Calculated properties

## Ru_W–H_ad complex in free-standing monolayer 2H-WSe2
rev-vdW-DF2 results
remark: the same atoms are lower as another defect; a lower bound, as the guest's own compounds aren't counted; not checked against measurements
formation energy when neutral (W-rich, with Ru from hcp Ru and H from H2 gas): 2.64 eV
formation energy when neutral (Se-rich, with Ru from hcp Ru and H from H2 gas): 1.16 eV